First-principles data

bare W(110) surface, reaction HfCpCl3 → C5H4Cl3Hf* + H* (by C-H scission; HfCpCl3 = trichloro(cyclopentadienyl)hafnium) at a full inhibitor layer of butanethiol (bound by BuSH → C4H9S* + ½ H2; 6.1 per nm²), simulation cell cross-section 1.48 nm²
functional: optB88-vdW//r2SCAN+rVV10
remark: not checked against measurements; from a constrained structure, not a true saddle; the inhibitors move aside, over an unknown barrier
transition-state energy (relative to the separated reactants): 5.18 eV
activation barrier (from the adsorbed state): 5.62 eV
shift of the transition-state energy by the inhibitor (inhibited less uninhibited surface, each at its best site): 7.39 eV

bare Co(0001) surface, Co(CO)3(NO) adsorbed, simulation cell cross-section 0.84 nm²
functional: transition-state theory on r2SCAN+rVV10
Arrhenius activation energy of molecular desorption (250 °C): 2.66 eV
log10 of the prefactor of molecular desorption in s⁻¹ (250 °C): 18.6
log10 of the rate constant of molecular desorption in s⁻¹ (150 °C): -13.1
log10 of the rate constant of molecular desorption in s⁻¹ (250 °C): -7.0
log10 of the rate constant of molecular desorption in s⁻¹ (350 °C): -2.9
log10 of the rate constant of molecular desorption in s⁻¹ (450 °C): 0.0

bare Ru(0001), reaction HfCp2Me2 → C12H15Hf* + H* (by C-H scission; HfCp2Me2 = bis(cyclopentadienyl)dimethylhafnium) at a full inhibitor layer of acetylacetone (enol) (bound by Hacac → C5H7O2* + ½ H2; 2.5 per nm²), 1.57 nm² cell
functional: r2SCAN+rVV10
remark: the inhibitors move aside, over an unknown barrier
Bader charge of the reacting Ru atom at the transition state: 0.10 e
Bader charge of the reacting C atom at the transition state: -0.29 e
Bader charge of the reacting H atom at the transition state: -0.01 e

adsorbate-free amorphous HfO2, reaction O-[C3H9Si]* + Hf(NMe2)4 → O-Hf(NMe2)3* + [C3H9Si]NMe2 (Hf(NMe2)4 = tetrakis(dimethylamido)hafnium) at a full inhibitor layer of (dimethylamino)trimethylsilane (bound by SiMe3(NMe2) → SiC3H9* + C2H6N*; 0.8 per nm²), simulation cell cross-section 1.19 nm²
functional: r2SCAN+rVV10
remark: one patch of a glass that a learned potential made
reacting Si-N distance at the transition state: 1.88 Å
reacting Hf-O distance at the transition state: 2.35 Å
reacting Si-O distance at the transition state: 2.11 Å
reacting Hf-N distance at the transition state: 2.49 Å